compound  case  theory  longest Al–C bond in the adsorbed species [Å]  d_max(C-C) within the adsorbate [Å]
Al(CH3CH(CH2)CH3)3 adsorbed on Al/Ni-terminated NiAl(110) precovered with 1.2 iPr-dad per nm²  1.64 nm² cell, iPr-dad: 1,4-diisopropyl-1,4-diazabutadiene  rev-vdW-DF2  2.00  1.54